Computed values

beta-Si3N4 (space group P63/m), (0001) surface, 7.3 Å film by PET-MAD-S 1.6+D3(BJ) (machine-learned potential) => surface formation energy 3.2 J/m^2 [experiment: Si3N4 (phase not stated): mean surface energy 1.8 J/m² (clean powder)]
ZrSc5VTe2 (space group Amm2) by r2SCAN => average distance from Sc to its 2 nearest neighbors 2.906 Å